Simulation summary

| crystal | space group | functional | N(E) within ~0.2 eV of EF [states/eV per atom] |
|---|---|---|---|
| tetragonal Ir3PtCu4 | P4/mmm | r²SCAN | 1.328 |